Simulation summary

According to PBEsol ΔSCF on r2SCAN+rVV10 geometries, a Cl atom (bonded to Zr) of intact adsorbed ZrCl4 on bare β-Si3N4(0001) (coverage 0.67 per nm²) (remark: its lab check passed, but had no case like this; the surface is metastable, as it has a lower form) has a core-level Cl 2p3/2 binding energy (from the vacuum level of the adsorbate-free surface, calibrated to one measured line) of 203.83 eV.